CsCdGaCl6 (space group P312)
functional: DFT (PBEsol)
C33: 20.99 GPa
C44: 6.39 GPa
Poisson's ratio (Voigt–Reuss–Hill average): 0.336
polycrystalline longitudinal sound velocity: 2.944 km/s
transverse sound velocity vt of the polycrystalline aggregate: 1.464 km/s
Debye temperature ΘD from the average sound velocity: 155.2 K

Sr2SF2 (space group P-3m1, no. 164)
functional: DFT (PBEsol)
C33: 109.8 GPa
C44: 39.43 GPa
Poisson's ratio (Voigt–Reuss–Hill average): 0.270
polycrystalline longitudinal sound velocity: 5.156 km/s
transverse sound velocity vt of the polycrystalline aggregate: 2.895 km/s
Debye temperature ΘD from the average sound velocity: 352.1 K

WSn2 (space group I4/mcm)
functional: hybrid DFT (HSE06)
C33: 327.9 GPa
C44: 91.89 GPa
Poisson's ratio (Voigt–Reuss–Hill average): 0.215
polycrystalline longitudinal sound velocity: 4.966 km/s
transverse sound velocity vt of the polycrystalline aggregate: 2.992 km/s
Debye temperature ΘD from the average sound velocity: 359.5 K

RbLaF4 (space group P4/mmm, no. 123)
functional: DFT (PBEsol)
C33: 82.35 GPa
C44: 20.23 GPa
Poisson's ratio (Voigt–Reuss–Hill average): 0.294
polycrystalline longitudinal sound velocity: 4.482 km/s
transverse sound velocity vt of the polycrystalline aggregate: 2.421 km/s
Debye temperature ΘD from the average sound velocity: 307.3 K